First-principles data

When In at the Sn position in Mg8SiSn3 [Pm-3m] (1 in 6) is calculated with r2SCAN, the ΔE_sub is 0.72 eV.
We ran PBEsol on Ti at the Nb position in hafnium niobium antimonide (Hf2NbSb) [P4/mmm] (1 in 8) and found that its ΔE_sub is 0.05 eV.
When Zn substituting for Co in ZrCo2BSi [I4mm] (1 in 10) is calculated with SOGGA, the ΔE_sub is 1.49 eV.
When Sb at the Bi position in LiGeBiTe3 [P3m1] (1 in 4) is calculated with r2SCAN, the ΔE_sub is 0.35 eV.
We ran LDA on Cl substituting for Se in a sheet of Mo2SSeTe2 (1 in 6) (remark: doubtful: it includes the strain energy of another functional's geometry) and found that its ΔE_sub is 0.58 eV.
We ran r2SCAN+D3(BJ)-ATM on Zn at the Cd position (site 3 of 4) in cadmium mercury telluride (Cd4Hg3Te7) [C2] (1 in 8) and found that its ΔE_sub is 0.05 eV.
We ran LDA on Ag at the Hg position (site 3 of 3) in cadmium mercury zinc sulfide (CdHg3ZnS5) [Cm] (1 in 9) (remark: doubtful: it includes the strain energy of another functional's geometry) and found that its ΔE_sub is 0.72 eV.
When Cl at the Se position (site 2 of 4) in BiSb3Se4Te2 [Cm] (1 in 12) is calculated with PET-OMat-S+D3(BJ) (machine-learned potential), the ΔE_sub is -0.74 eV.